Ca7CrN6 (Pbcn, No. 60) was studied in DFT-HSE06, where its calculated band gap equals 1.77 eV.
lithium propionate (P2_1/c, No. 14) was studied in DFT-HSE06, where its calculated band gap equals 7.07 eV.
Within DFT-HSE06, Ba3P14 (P2_1/c, No. 14) is found to have a calculated band gap of 2.45 eV.
Within r2SCAN+U, SrAcCoO4 (Ama2) is found to have a calculated band gap of 0.00 eV.